DFT results

Calculations on an Al₃V₂(110) slab (P4/m) (8.5 Å thick film) with DFT (LDA) yield a density of states within about 0.2 eV of the Fermi level of 0.837 states/eV per atom.

Calculations on a BiSc₅Se₄(100) slab (Immm) (7.8 Å thick film) with DFT-HSE06 yield a density of states within about 0.2 eV of the Fermi level of 0.362 states/eV per atom.

Calculations on a Pt₂NbMg(110) slab (P4/mmm) (8.1 Å thick film) with DFT-r2SCAN yield a density of states within about 0.2 eV of the Fermi level of 0.708 states/eV per atom.

With DFT-PBEsol, we obtain for a TiGe(001) slab (Cmcm) (12.8 Å thick film) a density of states within about 0.2 eV of the Fermi level of 0.545 states/eV per atom.

With r2SCAN+rVV10+SOC, we obtain for a Ti₂Hf₂N₃(001) slab (C2/m) (15.2 Å thick film) a density of states within about 0.2 eV of the Fermi level of 0.504 states/eV per atom.

With r2SCAN+rVV10, we obtain for Hf5MoFe4 (P4/mmm) a density of states within about 0.2 eV of the Fermi level of 0.432 states/eV per atom.

Calculations on a CuRuYLa(110) slab (F4̄3m) (9.8 Å thick film) with DFT-r2SCAN (remark: doubtful) yield a density of states within about 0.2 eV of the Fermi level of 0.657 states/eV per atom.

Calculations on the (001) surface of Pd5Ag2 (C2/c) (10.7 Å film) with rev-vdW-DF2 yield a density of states within about 0.2 eV of the Fermi level of 1.585 states/eV per atom.

With DFT-PBEsol, we obtain for the (0001) surface of CrCo3 (P63/mmc) (5.9 Å film) (remark: doubtful) a density of states within about 0.2 eV of the Fermi level of 0.839 states/eV per atom, a spin polarisation near the Fermi level of -65.97 % and a largest spin moment on one atom of 1.935 μB.

With BEEF-vdW, we obtain for a Ru₇Ta₆(101̄1) slab (R3̄m) (13.1 Å thick film) a density of states within about 0.2 eV of the Fermi level of 0.974 states/eV per atom.

With vdW-DF3-opt2, we obtain for a film with its surfaces parallel to the (101̄0) planes of Sn₂ZnHf₆ (roughly 13 angstroms thick, using the ordered phase's crystallographic axes) (remark: doubtful: the average over energy may be far from the value at the Fermi level itself, and can even change the other way) a density of states within about 0.2 eV of the Fermi level of 1.063 states/eV per atom.

Calculations on the (110) surface of Sc5Ir4Pd (P4/mmm) (8.9 Å film) with DFT (LDA) (remark: doubtful) yield a density of states within about 0.2 eV of the Fermi level of 0.623 states/eV per atom.